PBEsol run on yttrium chromate(V) (I41/a, #88), (0 0 1) facet, 5.6 Å film finished: electron work function = 4.86 eV
PBE run on NaBiSeTe (R3m, #160), neutral Bi on the Te site, 28-atom cell finished: calculated largest energy gap near the Fermi level = 0.880 eV, calculated HOMO-LUMO gap = 0.000 eV
SCAN run on TiN (P63/mmc), neutral N vacancy, 36-atom cell, N-rich (remark: doubtful: it includes the strain energy of another functional's geometry) finished: formation enthalpy = 2.93 eV
PBE run on HfZrTi2Si8 (Cm), Mg substituting for Ti, 1 in 4 finished: ΔE_sub = 2.59 eV
r2SCAN run on Rh-Co compound RhCo3 (P-6m2, #187) finished: electronic DOS in a window of about ±0.4 eV centered on the Fermi energy = 0.826 states/eV per atom, spin polarisation of the electronic states near the Fermi level = -56.63 %, largest local magnetic moment (spin contribution) = 1.944 Bohr magnetons
rev-vdW-DF2 run on tungsten molybdenum selenide WMoSe4 (C2/m, #12), two-dimensional (2D) nanosheet, 1 layer finished: CBM depth below vacuum = 3.88 eV
HSE06@PBE run on NaCl-type barium selenide, (0 0 1) facet, 6.6 Å film finished: ionization potential (IP) = 4.78 eV; vs experiment: BaSe (cubic, Fm-3m): ionisation energy = 4.7 eV (298 K, photoelectric threshold)
PBEsol run on AgGaTe2 (I-42d) finished: D_calc = 6.023 g/cm3, ⟨d_NN⟩ = 2.663 Å, a-axis lattice constant = 6.271 Å, c = 12.14 Å, average bond length from Ga to its 4 closest atoms = 2.638 Å; vs experiment: density = 6.08 g/cm³ (chalcopyrite, 298 K), a = 6.301, c = 11.96 Å (chalcopyrite, 298 K)
revPBE run on CdI2-type hafnium disulfide, two-dimensional (2D) nanosheet, 2 layers finished: calculated direct gap E_g,dir = 2.123 eV
PBE+D3(BJ) run on Al2SeS (P-3m1, #164), two-dimensional (2D) nanosheet, 1 layer (remark: doubtful) finished: CBM depth below vacuum = 3.94 eV
TPSS run on hafnium titanate (Pmn21, #31), (1 0 0) facet, 5.8 Å film finished: calculated direct gap E_g,dir = 4.294 eV
r2SCAN run on InGa2PAs2 (P3m1, #156), Se-on-As substitution (next to 1 Ga and 3 In), 25% Se (remark: doubtful) finished: total spin magnetic moment of the cell = 0.387 Bohr magnetons, largest local magnetic moment (spin contribution) = 0.044 Bohr magnetons
PBE run on Co-Cu compound CoCu2 (P-3m1, #164), (0001) facet, 6.3 Å film finished: electron work function = 4.89 eV
PBE run on zirconium aluminum oxide Zr10Al6O (P-31m, #162), neutral Zr vacancy (site 2 of 3), 34-atom cell, from the pure elements finished: formation enthalpy = 2.51 eV
PBEsol run on Si2CGe (P63mc, #186), (11-20) facet, 6.9 Å film finished: CBM depth below vacuum = 4.17 eV
PBEsol run on bcc iron finished: total magnetic moment per atom = 2.20 Bohr magnetons per atom; vs experiment: saturation moment per atom = 2.2 μB (bcc)
r2SCAN+D3(BJ) run on gallium aluminum oxide GaAlO3 (R32, #155), neutral Al vacancy, 40-atom cell finished: total spin magnetic moment of the cell = 3 Bohr magnetons, largest local magnetic moment (spin contribution) = 0.530 Bohr magnetons
PBE run on TiTaGeSi3 (C2), (100) surface, 8.5 Å film finished: electron work function = 4.24 eV
RPBE run on calcium lead tin antimonide Ca2Pb3Sn2Sb (P-4m2, #115) (remark: doubtful: it includes the strain energy of another functional's geometry) finished: formation energy per atom = -0.32 eV/atom
PW91 run on calcium metavanadate (C2/m, #12), neutral O vacancy (site 3 of 3), 27-atom cell finished: total spin magnetic moment of the cell = 2 Bohr magnetons, largest local magnetic moment (spin contribution) = 1.715 Bohr magnetons
SevenNet-0 (machine-learned potential) run on KNaSbNbO6 (F-43m, #216) finished: elastic Debye temperature θ_D = 643.7 K
SevenNet-0 (machine-learned potential) run on Hf4Zr6AlVN12 (C2) finished: atomic volume = 11.6 A^3/atom
RPBE run on potassium cadmium antimonide KCdSb (P4/nmm, #129), (1 0 0) facet, 11.9 Å film finished: ionization potential (IP) = 3.02 eV
LDA run on ZrTiSnSe6, neutral Se vacancy (next to 2 Ti and 1 Zr) in a sheet, 27-atom cell finished: electron work function = 5.34 eV